[r2SCAN meta-GGA] tetragonal Sc2RuIn2 in I4/mmm, tetragonal: λ_dip (reflectance) = 430 nm, reflectance R(λ_dip) = 57 %
[r2SCAN meta-GGA] tetragonal YScRuSi2 in I-4m2, tetragonal: average QTAIM atomic volume of Y = 15.5 Å3, average QTAIM atomic volume of Sc = 10.3 Å3, average QTAIM atomic volume of Ru = 22.8 Å3, average QTAIM atomic volume of Si = 20.9 Å3
[r2SCAN+rVV10] La7GaBi2N2 in I4/mmm: number of 5d electrons per lanthanum atom in filled states = 1.9, occupied La 5d band center relative to the Fermi level = -2.08 eV, number of 4f electrons per lanthanum atom in filled states = 0.2, occupied La 4f band center relative to the Fermi level = -2.03 eV, number of 4s electrons per gallium atom in filled states = 1.2, occupied Ga 4s band center relative to the Fermi level = -5.80 eV
[r2SCAN+rVV10] rhombohedral TlInAt2 in R-3m, rhombohedral: principal EFG component Vzz at the Tl site = -0.26 ×10²¹ V/m², thallium electric field gradient (EFG) asymmetry parameter = 0.00, principal EFG component Vzz at the In site = 0.117 ×10²¹ V/m², indium electric field gradient (EFG) asymmetry parameter = 0.00, In NQCC (absolute value) = 2.19 MHz, highest-frequency In NQR line = 0.365 MHz